First-principles data

Sr<sub>3</sub>Co<sub>2</sub>NbO<sub>9</sub> (C2) | r²SCAN+U and HSE06 | maximum thickness-shear electromechanical coupling coefficient k²: 23.0 % | max. e31,f (clamped film): 5.85 C/m² | maximum harvesting FOM (e<sub>31</sub>,f)²/(ε_0ε_r): 48.2 GPa
ordered Ga<sub>0.25</sub>Al<sub>0.75</sub>Sb (P-43m) | r²SCAN+rVV10 and r²SCAN | maximum thickness-shear electromechanical coupling coefficient k²: 0.3 % | max. e31,f (clamped film): 0.12 C/m² | maximum harvesting FOM (e<sub>31</sub>,f)²/(ε_0ε_r): 0.1 GPa
Nb2Ru3Si2 (R3m) | r²SCAN | maximum thickness-shear electromechanical coupling coefficient k²: 0.5 % | max. e31,f (clamped film): 0.77 C/m² | maximum harvesting FOM (e<sub>31</sub>,f)²/(ε_0ε_r): 1.2 GPa
Ca<sub>2</sub>MgSb<sub>2</sub> (Cmc2<sub>1</sub>) | r²SCAN+rVV10 and r²SCAN | maximum thickness-shear electromechanical coupling coefficient k²: 19.0 % | max. e31,f (clamped film): 1.21 C/m² | maximum harvesting FOM (e<sub>31</sub>,f)²/(ε_0ε_r): 7.5 GPa
RhSF (P3m1) | r²SCAN+rVV10 and r²SCAN | maximum thickness-shear electromechanical coupling coefficient k²: 0.5 % | max. e31,f (clamped film): 0.45 C/m² | maximum harvesting FOM (e<sub>31</sub>,f)²/(ε_0ε_r): 3.8 GPa
CrNb<sub>3</sub>(PO<sub>4</sub>)<sub>6</sub> (R3) | r²SCAN+U and HSE06 | maximum thickness-shear electromechanical coupling coefficient k²: 0.3 % | max. e31,f (clamped film): 0.15 C/m² | maximum harvesting FOM (e<sub>31</sub>,f)²/(ε_0ε_r): 0.23 GPa
Mg<sub>3</sub>SeS<sub>2</sub> (Cc) | r²SCAN | maximum thickness-shear electromechanical coupling coefficient k²: 4.3 % | max. e31,f (clamped film): 0.28 C/m² | maximum harvesting FOM (e<sub>31</sub>,f)²/(ε_0ε_r): 1.4 GPa
BaSrMgSbP (Cmc2<sub>1</sub>) | r²SCAN+rVV10 and r²SCAN | maximum thickness-shear electromechanical coupling coefficient k²: 7.1 % | max. e31,f (clamped film): 0.70 C/m² | maximum harvesting FOM (e<sub>31</sub>,f)²/(ε_0ε_r): 3.6 GPa
Li<sub>2</sub>CuSb (F-43m) | r²SCAN | maximum thickness-shear electromechanical coupling coefficient k²: 2.9 % | max. e31,f (clamped film): 0.61 C/m² | maximum harvesting FOM (e<sub>31</sub>,f)²/(ε_0ε_r): 1.9 GPa
WMoO6 (Amm2) | r²SCAN | maximum thickness-shear electromechanical coupling coefficient k²: 4.7 % | max. e31,f (clamped film): 0.43 C/m² | maximum harvesting FOM (e<sub>31</sub>,f)²/(ε_0ε_r): 1.9 GPa
AgMg<sub>2</sub>InSe<sub>4</sub> (I-42m) | r²SCAN+rVV10 and r²SCAN | maximum thickness-shear electromechanical coupling coefficient k²: 3.1 % | max. e31,f (clamped film): 0.25 C/m² | maximum harvesting FOM (e<sub>31</sub>,f)²/(ε_0ε_r): 0.9 GPa
Ca<sub>5</sub>Zr<sub>3</sub>F<sub>22</sub> (P2<sub>1</sub>2<sub>1</sub>2) | r²SCAN | maximum thickness-shear electromechanical coupling coefficient k²: 0.1 % | max. e31,f (clamped film): 0.12 C/m² | maximum harvesting FOM (e<sub>31</sub>,f)²/(ε_0ε_r): 0.16 GPa
Mg<sub>2</sub>ScNbO<sub>6</sub> (R3) | r²SCAN | maximum thickness-shear electromechanical coupling coefficient k²: 8.0 % | max. e31,f (clamped film): 1.18 C/m² | maximum harvesting FOM (e<sub>31</sub>,f)²/(ε_0ε_r): 7.8 GPa
Cu2ZnSiSe2S2 (Fmm2) | r²SCAN | maximum thickness-shear electromechanical coupling coefficient k²: 0.2 % | max. e31,f (clamped film): 0.08 C/m² | maximum harvesting FOM (e<sub>31</sub>,f)²/(ε_0ε_r): 0.1 GPa
zinc-blende beryllia | r²SCAN | maximum thickness-shear electromechanical coupling coefficient k²: 0.0 % | max. e31,f (clamped film): 0.05 C/m² | maximum harvesting FOM (e<sub>31</sub>,f)²/(ε_0ε_r): 0 GPa
magnesium carbonate (P321) | r²SCAN | maximum thickness-shear electromechanical coupling coefficient k²: 0.1 % | max. e31,f (clamped film): 0.11 C/m² | maximum harvesting FOM (e<sub>31</sub>,f)²/(ε_0ε_r): 0.18 GPa
CuIn5S8 (F-43m) | r²SCAN | maximum thickness-shear electromechanical coupling coefficient k²: 0.0 % | max. e31,f (clamped film): 0.04 C/m² | maximum harvesting FOM (e<sub>31</sub>,f)²/(ε_0ε_r): 0.01 GPa
ordered FeAs<sub>0.5</sub>P<sub>1.5</sub> (Pm) | r²SCAN | maximum thickness-shear electromechanical coupling coefficient k²: 0.0 % | max. e31,f (clamped film): 0.09 C/m² | maximum harvesting FOM (e<sub>31</sub>,f)²/(ε_0ε_r): 0.03 GPa
SnGeS2 (Pmn21) | r²SCAN+rVV10 and r²SCAN | maximum thickness-shear electromechanical coupling coefficient k²: 3.7 % | max. e31,f (clamped film): 0.35 C/m² | maximum harvesting FOM (e<sub>31</sub>,f)²/(ε_0ε_r): 0.62 GPa
BN (F-43m) | r²SCAN | maximum thickness-shear electromechanical coupling coefficient k²: 3.1 % | max. e31,f (clamped film): 0.97 C/m² | maximum harvesting FOM (e<sub>31</sub>,f)²/(ε_0ε_r): 15.2 GPa
Na3Ca3InP4 (P63mc) | r²SCAN | maximum thickness-shear electromechanical coupling coefficient k²: 2.1 % | max. e31,f (clamped film): 0.39 C/m² | maximum harvesting FOM (e<sub>31</sub>,f)²/(ε_0ε_r): 1.1 GPa
SrS3 (P-421m) | r²SCAN | maximum thickness-shear electromechanical coupling coefficient k²: 5.0 % | max. e31,f (clamped film): 0.43 C/m² | maximum harvesting FOM (e<sub>31</sub>,f)²/(ε_0ε_r): 1.9 GPa
CoAl<sub>2</sub>Cr<sub>3</sub>S<sub>8</sub> (R3m) | r²SCAN and HSE06 | maximum thickness-shear electromechanical coupling coefficient k²: 1.9 % | max. e31,f (clamped film): 0.38 C/m² | maximum harvesting FOM (e<sub>31</sub>,f)²/(ε_0ε_r): 1.4 GPa
Cd4BeS5 (I-4) | r²SCAN | maximum thickness-shear electromechanical coupling coefficient k²: 2.7 % | max. e31,f (clamped film): 0.29 C/m² | maximum harvesting FOM (e<sub>31</sub>,f)²/(ε_0ε_r): 1.0 GPa
Cs3B6H12Se4Br (P63mc) | r²SCAN | maximum thickness-shear electromechanical coupling coefficient k²: 0.3 % | max. e31,f (clamped film): 0.03 C/m² | maximum harvesting FOM (e<sub>31</sub>,f)²/(ε_0ε_r): 0.02 GPa
half-Heusler GdNiBi | r²SCAN and HSE06 | maximum thickness-shear electromechanical coupling coefficient k²: 0.5 % | max. e31,f (clamped film): 0.24 C/m² | maximum harvesting FOM (e<sub>31</sub>,f)²/(ε_0ε_r): 0.32 GPa
NiAlS<sub>2</sub> (I2<sub>1</sub>2<sub>1</sub>2<sub>1</sub>) | r²SCAN+U and HSE06 | maximum thickness-shear electromechanical coupling coefficient k²: 1.3 % | max. e31,f (clamped film): 0.18 C/m² | maximum harvesting FOM (e<sub>31</sub>,f)²/(ε_0ε_r): 0.46 GPa
HgCd<sub>2</sub>Se<sub>2</sub>S (Cmc2<sub>1</sub>) | r²SCAN+rVV10 and r²SCAN | maximum thickness-shear electromechanical coupling coefficient k²: 5.2 % | max. e31,f (clamped film): 0.53 C/m² | maximum harvesting FOM (e<sub>31</sub>,f)²/(ε_0ε_r): 2.4 GPa
BiScSe<sub>3</sub> (R3m) | r²SCAN+rVV10 and r²SCAN | maximum thickness-shear electromechanical coupling coefficient k²: 5.0 % | max. e31,f (clamped film): 0.79 C/m² | maximum harvesting FOM (e<sub>31</sub>,f)²/(ε_0ε_r): 2.0 GPa
Li<sub>2</sub>In<sub>2</sub>GeS<sub>6</sub> (Cc) | r²SCAN | maximum thickness-shear electromechanical coupling coefficient k²: 2.8 % | max. e31,f (clamped film): 0.24 C/m² | maximum harvesting FOM (e<sub>31</sub>,f)²/(ε_0ε_r): 0.75 GPa
Cu<sub>2</sub>ZnSiTeS<sub>3</sub> (Cm) | r²SCAN | maximum thickness-shear electromechanical coupling coefficient k²: 0.2 % | max. e31,f (clamped film): 0.08 C/m² | maximum harvesting FOM (e<sub>31</sub>,f)²/(ε_0ε_r): 0.1 GPa
Ba<sub>2</sub>Ca<sub>2</sub>BiSbO (I4mm) | r²SCAN+rVV10 and r²SCAN | maximum thickness-shear electromechanical coupling coefficient k²: 0.1 % | max. e31,f (clamped film): 0.10 C/m² | maximum harvesting FOM (e<sub>31</sub>,f)²/(ε_0ε_r): 0.05 GPa